DFT results

| Compound | Space group | Case | Method | Remark | Result | experimental value |
|---|---|---|---|---|---|---|
| LiInMn4Rh6 | I4/mmm | - | r²SCAN | - | N(E) within ~0.4 eV of EF 0.826 states/eV per atom; spin polarisation in the vicinity of the Fermi level 53.07 %; highest spin moment of any atom 3.712 Bohr magnetons; mixing enthalpy with respect to P4/mmm InMn₂Rh₃ and P4/mmm LiMn₂Rh₃ -17.06 meV per atom | - |
| InAl₂N₃ | R3 | Cd atom occupying an Al lattice site (site 2 of 2), 1/8 substitution | r²SCAN+D3(BJ)-ATM | doubtful: the moment doesn't fit the electron count, so bands are partly filled on this k-mesh | computed largest energy gap near the Fermi level 1.315 eV; computed energy of the lowest unoccupied state relative to the highest occupied state 0.000 eV | - |
| W₄Mo₄Cr | Fmmm | - | GGA-PBEsol | - | Debye temperature from elastic wave velocities 419.3 K | - |
| cadmium oxide | I4/mcm | - | HSE | - | ΔEf -0.98 eV/atom | CdO (monteponite, Fm-3m): formation enthalpy -61.7 kcal/mol (298 K) |
| MgHgS2 | - | (010) film, about 9 Å thick (on the ordered crystal's own axes) | GGA-PBEsol | - | ionisation energy 5.77 eV | - |
| LaPt₂PdSi₂ | C2/m | Ir atom occupying a Pt lattice site, 1/8 substitution | optB88-vdW | - | N(E) within ~0.4 eV of EF 0.427 states/eV per atom | - |
| TiMo3S2Se6 | P3m1 | neutral S vacancy (site 2 of 2), 48-atom cell | r²SCAN+rVV10 | - | N(E) within ~0.4 eV of EF 0.163 states/eV per atom | - |
| silicon monosulfide | Cmc2₁ | 2D sheet, 2L | DFT-LDA | - | E_vac − E_CBM 4.98 eV | - |
| Mg₂Zn₂Al | - | film with its surfaces parallel to the (100) planes, ~13 Å thick, indexed on the ordered crystal's axes, outermost Mg replaced by Pb | HISS | - | work function φ 4.08 eV | - |
| TaNb3C2 | Pmn21 | - | HSE | - | N(E) within ~0.4 eV of EF 0.204 states/eV per atom | - |
| Co₂Ni₃ | C2/m | - | GGA-PBEsol | - | computed E_gap 0.00 eV | - |
| CaYAuSn | F4̄3m | - | r²SCAN+SOC | - | ΔEf -0.83 eV/atom | - |
| GaAl₆As₇ | R3 | - | GGA-PBEsol | - | computed largest energy gap near the Fermi level 1.346 eV; computed energy of the lowest unoccupied state relative to the highest occupied state 1.346 eV | - |
| (010)-oriented CdZnO₂ surface | Cmc2₁ | 12.6 Å slab | r²SCAN+SOC | - | ionisation energy 5.43 eV | - |
| (001)-oriented WPd₄ surface | I4/m | 3.8 Å slab | r²SCAN | - | N(E) within ~0.2 eV of EF 1.028 states/eV per atom | - |
| AlSn4 | - | (001) film, about 13 Å thick | DFT-LDA | - | work function φ 4.26 eV | - |
| Ta₄V₅WC₅ | P3m1 | Zr atom occupying a Ta lattice site (site 2 of 4), Zr doping level: 25% | GGA-PBEsol | - | N(E) within ~0.4 eV of EF 0.554 states/eV per atom | - |
| YSc₃Al₂N₆ | Cm | - | HSE | - | Debye temperature from elastic wave velocities 812.5 K | - |
| NbAl2Co | Fmmm | - | GGA-PBEsol | - | atomic volume 14.3 Å³ per atom | - |
| (101̄1)-oriented MgPt₃Ga₃ surface | R3̄ | 11.0 Å slab | HISS | - | computed E_gap 0.00 eV | - |
| (110)-oriented antifluorite lithium oxide surface | - | 14.6 Å slab | GGA-PBEsol | - | computed minimum direct energy gap 3.552 eV | - |
| Ca₂Zn₃Ga₄Sn | P4̄m2 | neutral Zn monovacancy (8-fold site), pure-element reservoirs, 30-atom supercell | r²SCAN+SOC | - | defect formation enthalpy ΔHf 0.38 eV | - |
| Mg₅STeSe₃ | Cm | - | HSE | - | mixing enthalpy with respect to Imm2 Mg₅SSe₄ and Imm2 Mg₅STe₄ 7.996 meV per atom | - |
| stannite copper cadmium germanium sulfide | - | B atom occupying a Ge lattice site, 1/4 substitution | GGA-PBEsol | - | ΔE_sub 0.37 eV | - |
| (001)-oriented KHg₂AlS₄ surface | I222 | 12.7 Å slab | DFT-LDA | doubtful: it includes the strain energy of another functional's geometry | surface energy σ 0.25 J/m^2 | - |
| BaAg₂InSe₄ | I4̄2m | - | PET-MAD-S 1.6 (machine-learned potential) | - | atomic volume 27.5 Å³ per atom | - |
| AgHg₂GaSe₄ | I4̄2m | - | GGA-PBEsol | - | bulk modulus 56 GPa | - |
| (100)-oriented Li₄OBr₂ surface | I4/mmm | 5.8 Å slab | WC | doubtful: it includes the strain energy of another functional's geometry | surface energy σ 0.42 J/m^2 | - |
| (111)-oriented Cs₂ThI₆ surface | Fm3̄m | 20.6 Å slab | HSE | - | E_vac − E_CBM 2.45 eV | - |
| SrRh₂Zn₂ | I4/mmm | - | r²SCAN+D3(BJ)-ATM | - | ΔEf -0.34 eV/atom | - |
| (101)-oriented ScCr₂Ga₄ surface | I4/mmm | 3.9 Å slab | SOGGA | - | computed E_gap 0.00 eV | - |
| (112̄0)-oriented Ag₃Cu₂Al₃ surface | P3m1 | 5.7 Å slab | GGA-PBEsol | - | surface energy σ 1.10 J/m^2 | - |